First-principles data

r2SCAN+SOC predicts that Y7LuAsP3Te4 [Cm, #8] (near configuration) (remark: doubtful: it includes the strain energy of another functional's geometry) has an energy change ΔE on forming the pair from isolated defects of 0.002 eV.
PBEsol predicts that K3Na3Pt3SbTe5 [P1] (far pair) (remark: doubtful: the reference from which the result counts may be unsound) has an energy change ΔE on forming the pair from isolated defects of -0.032 eV.